Simulation summary

crystal	system	theory	remark	result
a-InGaZnO (In:Ga:Zn = 1:1:4)	O atom (bonded to 1 In, 1 Ga and 2 Zn; 3.23 Å from the defect) at an O vacancy holding one H (charge +1; as H on metal; the missing O was bonded to 1 In and 3 Zn; nearest metals Zn at 1.9 Å, Zn at 1.9 Å, Zn at 1.9 Å, In at 2.4 Å and Zn at 3.4 Å)	HSE06 on r2SCAN geometries	such values missed their lab check; a learned potential made the glass	quadrupole coupling C_Q of ¹⁷O 4.51 MHz
a-InGaZnO (In:Ga:Zn = 1:3:6)	O atom (bonded to 1 In and 3 Zn; 2.68 Å from the defect) at an O vacancy holding two H (charge 0; as two H on metals; the missing O was bonded to 1 In, 1 Ga and 2 Zn; nearest metals Ga at 1.8 Å, Zn at 1.8 Å, Zn at 2.5 Å, In at 2.9 Å and Zn at 3.5 Å)	HSE06 on r2SCAN geometries	such values missed their lab check; a learned potential made the glass; includes a lasting rearrangement of the glass	quadrupole coupling C_Q of ¹⁷O 2.15 MHz
a-InGaZnO (In:Ga:Zn = 4:1:1)	O atom (bonded to 3 In and 1 Zn; 3.22 Å from the defect) at an O vacancy holding one H (charge +1; as H on metal; the missing O was bonded to 2 In, 1 Ga and 1 Zn; nearest metals In at 2.1 Å, Ga at 2.1 Å, In at 2.2 Å, Zn at 2.4 Å and Zn at 3.4 Å)	LAK on r2SCAN geometries	such values missed their lab check; a learned potential made the glass	quadrupole coupling C_Q of ¹⁷O -3.24 MHz
amorphous InGaZnO4	O atom (bonded to 1 In, 1 Ga and 1 Zn; 2.82 Å from the defect) at an O vacancy (charge 0; the missing O was bonded to 2 In and 1 Zn; nearest metals In at 1.8 Å, In at 1.8 Å, Zn at 2.9 Å, Zn at 3.4 Å and Ga at 3.6 Å)	HSE06 on r2SCAN geometries	such values missed their lab check; a learned potential made the glass	quadrupole coupling C_Q of ¹⁷O 4.15 MHz
amorphous In-Ga-Zn oxide (In:Ga:Zn = 5:1:6)	O atom (bonded to 1 In and 3 Zn; 3.16 Å from the defect) at interstitial H (charge -1; as H on metal; nearest metals Zn at 1.6 Å, In at 2.0 Å, Zn at 3.0 Å, Ga at 3.1 Å and Zn at 3.2 Å)	HSE06 on r2SCAN geometries	such values missed their lab check; a learned potential made the glass; usually not the lowest form at this charge	quadrupole coupling C_Q of ¹⁷O 2.44 MHz
a-InGaZnO (In:Ga:Zn = 1:4:1)	O atom (bonded to 3 Ga; 2.73 Å from the defect) at an O vacancy holding one H (charge +1; as H on metal; the missing O was bonded to 1 In and 2 Ga; nearest metals Ga at 1.7 Å, Ga at 1.9 Å, In at 2.2 Å, Ga at 3.4 Å and In at 3.4 Å)	LAK on r2SCAN geometries	such values missed their lab check; a learned potential made the glass	quadrupole coupling C_Q of ¹⁷O 5.62 MHz
a-InGaZnO (In:Ga:Zn = 4:2:3)	O atom (bonded to 3 In and 1 Zn; 2.67 Å from the defect) at an O vacancy holding one H (charge -1; as H on metal; the missing O was bonded to 1 In, 1 Ga and 2 Zn; nearest metals In at 1.4 Å, In at 2.1 Å, In at 2.1 Å, Zn at 3.0 Å and Ga at 3.4 Å)	r2SCAN	such values missed their lab check; a learned potential made the glass; metals trap two of the electrons, and in HSE06 such forms are almost never as stable as charge +1	quadrupole coupling C_Q of ¹⁷O 3.04 MHz; field-gradient asymmetry η 0.18
amorphous Ga-Zn oxide (Ga:Zn = 5:1)	O atom (bonded to 3 Ga; 2.52 Å from the defect) at interstitial H (charge -1; as H on metal; nearest metals Ga at 1.5 Å, Ga at 1.8 Å, Ga at 3.0 Å, Ga at 3.1 Å and Ga at 3.2 Å)	LAK on r2SCAN geometries	such values missed their lab check; a learned potential made the glass; usually not the lowest form at this charge	quadrupole coupling C_Q of ¹⁷O 5.31 MHz
a-InGaZnO (In:Ga:Zn = 1:2:1)	O atom (bonded to 1 In and 2 Ga; 3.59 Å from the defect) at an O vacancy holding one H (charge +1; as H on metal; the missing O was bonded to 1 Ga and 3 Zn; nearest metals Zn at 1.7 Å, Zn at 1.9 Å, Zn at 2.1 Å, Ga at 2.7 Å and In at 3.5 Å)	HSE06 on r2SCAN geometries	such values missed their lab check; a learned potential made the glass	quadrupole coupling C_Q of ¹⁷O 5.32 MHz
amorphous In-Ga-Zn oxide (In:Ga:Zn = 2:3:1)	O atom (bonded to 1 In, 1 Ga and 1 Zn; 3.45 Å from the defect) at interstitial H (charge +1; as a hydroxyl; nearest metals In at 2.7 Å, In at 2.8 Å, In at 2.9 Å, In at 2.9 Å and In at 3.0 Å)	r2SCAN	such values missed their lab check; a learned potential made the glass	quadrupole coupling C_Q of ¹⁷O 5.30 MHz; field-gradient asymmetry η 0.60
a-In-Zn-O (cation ratio In:Zn = 5:1)	O atom (bonded to 4 In at 2.10 to 2.38 Å), defect-free, quenched sample 1	r2SCAN	such values missed their lab check; a learned potential made the glass	quadrupole coupling C_Q of ¹⁷O 2.10 MHz; field-gradient asymmetry η 0.81
a-In-Zn-O (cation ratio In:Zn = 1:3)	O atom (bonded to 1 In and 3 Zn; 2.56 Å from the defect) at interstitial H (charge +1; as a hydroxyl; nearest metals Zn at 2.2 Å, Zn at 2.3 Å, In at 2.7 Å, In at 2.8 Å and Zn at 2.9 Å)	r2SCAN	such values missed their lab check; a learned potential made the glass	quadrupole coupling C_Q of ¹⁷O -2.84 MHz; field-gradient asymmetry η 0.32
a-InGaZnO (In:Ga:Zn = 2:2:1)	O atom (bonded to 2 In, 1 Ga and 1 Zn; 3.15 Å from the defect) at interstitial H (charge -1; as a hydroxyl; nearest metals Zn at 2.5 Å, In at 2.7 Å, In at 2.8 Å, Ga at 2.9 Å and Zn at 2.9 Å)	LAK on r2SCAN geometries	such values missed their lab check; a learned potential made the glass; it may ionize in a larger cell; metals trap two of the electrons, and in HSE06 such forms are almost never as stable as charge +1; includes a lasting rearrangement of the glass	quadrupole coupling C_Q of ¹⁷O 1.10 MHz
amorphous In-Ga-Zn oxide (In:Ga:Zn = 2:1:2)	O atom (bonded to 4 In at 2.09 to 2.63 Å), defect-free, quenched sample 3	r2SCAN	such values missed their lab check; a learned potential made the glass	quadrupole coupling C_Q of ¹⁷O -2.10 MHz; field-gradient asymmetry η 0.88
amorphous form of Ga₂O₃	O atom (bonded to 4 Ga at 1.85 to 2.12 Å), defect-free, quenched sample 2	HSE06 on r2SCAN geometries	such values missed their lab check; a learned potential made the glass	quadrupole coupling C_Q of ¹⁷O -2.24 MHz
amorphous In-Zn oxide (In:Zn = 2:1)	O atom (bonded to 4 In; 1.73 Å from the defect) at interstitial H (charge -1; as a hydroxyl; nearest metals In at 2.3 Å, Zn at 2.3 Å, In at 2.4 Å, In at 2.5 Å and In at 2.9 Å)	HSE06 on r2SCAN geometries	such values missed their lab check; a learned potential made the glass; it may ionize in a larger cell; metals trap two of the electrons, and in HSE06 such forms are almost never as stable as charge +1; includes a lasting rearrangement of the glass	quadrupole coupling C_Q of ¹⁷O -1.92 MHz
a-InGaZnO (In:Ga:Zn = 1:3:2)	O atom (neighbours Zn at 1.87 Å (which has 4 O), Zn at 1.97 Å (4 O), In at 2.03 Å (5 O); 3.18 Å from the defect) at an O vacancy (charge +2; the missing O was bonded to 2 In and 2 Zn; nearest metals In at 2.0 Å, In at 2.2 Å, Zn at 2.7 Å, Zn at 3.2 Å and Zn at 3.7 Å)	r2SCAN	such values missed their lab check; a learned potential made the glass	quadrupole coupling C_Q of ¹⁷O -3.52 MHz; field-gradient asymmetry η 0.83
amorphous In-Ga-Zn oxide (In:Ga:Zn = 1:1:2)	O atom (bonded to 1 Ga and 3 Zn; 3.88 Å from the defect) at an O vacancy (charge 0; the missing O was bonded to 1 Ga and 3 Zn; nearest metals Ga at 1.4 Å, Zn at 1.7 Å, Zn at 2.0 Å, Zn at 2.2 Å and In at 2.9 Å)	HSE06 on r2SCAN geometries	such values missed their lab check; a learned potential made the glass	quadrupole coupling C_Q of ¹⁷O -2.79 MHz
amorphous In-Ga-Zn oxide (In:Ga:Zn = 3:1:2)	O atom (bonded to 2 In and 2 Zn; 3.99 Å from the defect) at an O vacancy (charge 0; the missing O was bonded to 2 In and 1 Ga; nearest metals In at 1.7 Å, In at 1.9 Å, Ga at 2.3 Å, In at 3.3 Å and In at 3.7 Å)	LAK on r2SCAN geometries	such values missed their lab check; a learned potential made the glass; it may ionize in a larger cell; the sign means little, as η is near 1	quadrupole coupling C_Q of ¹⁷O 1.89 MHz
amorphous In-Ga-Zn oxide (In:Ga:Zn = 2:1:1)	O atom (bonded to 2 In, 1 Ga and 1 Zn; 3.20 Å from the defect) at an O vacancy holding two H (charge +2; as one H on metal and a hydroxyl; the missing O was bonded to 1 In, 1 Ga and 2 Zn; nearest metals In at 1.8 Å, Zn at 2.0 Å, Zn at 2.2 Å, Ga at 2.4 Å and Zn at 3.6 Å)	HSE06 on r2SCAN geometries	such values missed their lab check; a learned potential made the glass; the sign means little, as η is near 1	quadrupole coupling C_Q of ¹⁷O 1.37 MHz
amorphous In-Ga oxide (In:Ga = 3:1)	O atom (bonded to 4 In; 2.79 Å from the defect) at interstitial H (charge -1; as H on metal; nearest metals In at 1.9 Å, In at 2.0 Å, Ga at 2.8 Å, Ga at 3.2 Å and In at 3.4 Å)	LAK on r2SCAN geometries	such values missed their lab check; a learned potential made the glass; usually not the lowest form at this charge	quadrupole coupling C_Q of ¹⁷O -1.82 MHz
amorphous Ga-Zn oxide (Ga:Zn = 1:1)	O atom (bonded to 2 Ga and 2 Zn; 3.17 Å from the defect) at interstitial H (charge -1; as a hydroxyl; nearest metals Ga at 2.4 Å, Ga at 2.5 Å, Zn at 2.5 Å, Ga at 2.7 Å and Ga at 2.9 Å)	LAK on r2SCAN geometries	such values missed their lab check; a learned potential made the glass; metals trap two of the electrons, and in HSE06 such forms are almost never as stable as charge +1; includes a lasting rearrangement of the glass	quadrupole coupling C_Q of ¹⁷O -3.10 MHz
amorphous In-Ga oxide (In:Ga = 1:5)	O atom (bonded to 3 Ga at 1.84 to 1.98 Å) (the 2nd highest in coupling of 4 such), defect-free, quenched sample 1	LAK on r2SCAN geometries	such values missed their lab check; a learned potential made the glass	quadrupole coupling C_Q of ¹⁷O 5.80 MHz
a-Ga-Zn-O (cation ratio Ga:Zn = 1:5)	O atom (bonded to 1 Ga and 2 Zn; 3.00 Å from the defect) at interstitial H (charge -1; as a hydroxyl; nearest metals Zn at 2.5 Å, Zn at 2.6 Å, Zn at 2.7 Å, Zn at 3.0 Å and Zn at 3.0 Å)	LAK on r2SCAN geometries	such values missed their lab check; a learned potential made the glass; it may ionize in a larger cell; metals trap two of the electrons, and in HSE06 such forms are almost never as stable as charge +1	quadrupole coupling C_Q of ¹⁷O 4.42 MHz
amorphous In-Ga oxide (In:Ga = 2:1)	O atom (bonded to 4 In at 2.07 to 2.28 Å), defect-free, quenched sample 2	LAK on r2SCAN geometries	such values missed their lab check; a learned potential made the glass	quadrupole coupling C_Q of ¹⁷O -1.57 MHz
amorphous Ga-Zn oxide (Ga:Zn = 2:1)	O atom (bonded to 2 Ga and 1 Zn; 2.76 Å from the defect) at an O vacancy holding one H (charge +1; as H on metal; the missing O was bonded to 2 Ga and 2 Zn; nearest metals Ga at 1.8 Å, Zn at 2.1 Å, Ga at 2.4 Å, Zn at 2.6 Å and Ga at 3.4 Å)	LAK on r2SCAN geometries	such values missed their lab check; a learned potential made the glass	quadrupole coupling C_Q of ¹⁷O 5.12 MHz
a-InGaZnO (In:Ga:Zn = 10:1:1)	O atom (bonded to 4 In at 2.09 to 2.32 Å), defect-free, quenched sample 2	r2SCAN with semicore states	such values missed their lab check; a learned potential made the glass	quadrupole coupling C_Q of ¹⁷O 3.46 MHz
amorphous In-Ga-Zn oxide (In:Ga:Zn = 3:1:1)	O atom (bonded to 2 In and 1 Ga at 1.88 to 2.28 Å), defect-free, quenched sample 2	HSE06 on r2SCAN geometries	such values missed their lab check; a learned potential made the glass	quadrupole coupling C_Q of ¹⁷O 4.09 MHz
amorphous In-Zn oxide (In:Zn = 1:2)	O atom (bonded to 2 In and 2 Zn; 1.86 Å from the defect) at interstitial H (charge +1; as a hydroxyl; nearest metals Zn at 2.5 Å, In at 2.5 Å, In at 2.7 Å, In at 2.7 Å and In at 2.8 Å)	r2SCAN	such values missed their lab check; a learned potential made the glass	quadrupole coupling C_Q of ¹⁷O -3.12 MHz; field-gradient asymmetry η 0.30